First-principles data

In5AlSb6 (#115); GGA-PBEsol; ΔE_f -0.07 eV atom⁻¹